GGA-PBEsol predicts that Al-doped tetragonal (P42/nmc) HfO$_2$ with Al on 6.25% of cation sites and compensating vacancies on 1.56% of O sites (epitaxially strained to the (111) plane of the polar phase at -2% biaxial strain, in its own lowest-energy orientation, single Hf$_{30}$Al$_2$O$_{63}$ SQS) (remark: not checked against measurements; the tetragonal cell is distorted, and is tetragonal only on average) has a direction-averaged optical permittivity of 5.00. HSE gives lanthanum and tantalum co-doped ZrO$_2$, monoclinic P21/c polymorph, 12.5% and 12.5% of cation sites respectively (relaxed lattice parameters and positions (zero stress), one Zr$_{24}$La$_4$Ta$_4$O$_{64}$ SQS, no configurational averaging) (remark: not checked against measurements) a direction-averaged optical permittivity of 4.52. GGA-PBEsol predicts that t-phase Hf$_{0.5}$Zr$_{0.5}$O$_2$ (P42/nmc) doped with 12.5% Al (cation-site basis) and 6.25% F (anion-site basis) (relaxed lattice parameters and positions (zero stress), one Hf$_{14}$Zr$_{14}$Al$_4$O$_{60}$F$_4$ SQS, no configurational averaging) (remark: not checked against measurements; the tetragonal cell is distorted, and is tetragonal only on average) has a direction-averaged optical permittivity of 4.97. GGA-PBEsol predicts that Sb-doped tetragonal (P42/nmc) Hf$_{0.5}$Zr$_{0.5}$O$_2$ with Sb on 18.8% of cation sites and compensating vacancies on 4.69% of O sites (relaxed lattice parameters and positions (zero stress), one Hf$_{13}$Zr$_{13}$Sb$_6$O$_{61}$ SQS, no configurational averaging) (remark: not checked against measurements; the tetragonal cell is distorted, and is tetragonal only on average; the cell is held, and may deform if free) has a direction-averaged optical permittivity of 5.74.